Ba5Se3STe (Imm2) / r2SCAN meta-GGA / ΔE_f: -2.32 eV/atom
LaYIrGa (Amm2) / r2SCAN+SOC / ΔE_f: -0.75 eV/atom
CaScCu2Ge2 (P-3m1) / DFT-LDA / ΔE_f: -0.63 eV/atom
Ca3GeN3 (R-3) / DFT-LDA (remark: doubtful: it includes the strain energy of another functional's geometry) / ΔE_f: -1.10 eV/atom